Simulation summary

Task: estimate the r²SCAN result for dissolved Ga in orthorhombic titanium disilicide (No. 70) (chemical potentials bounded by the elemental phases or spontaneous vacancy formation, competing compounds not considered) (remark: this method missed its lab check).
Answer: activation energy for Si-vacancy-mediated diffusion at equilibrium under Ti-rich conditions, referenced to the most stable site 2.19 eV and equilibrium activation energy Q for diffusion via Si vacancies in the Si-rich limit, measured from its lowest-energy site 2.98 eV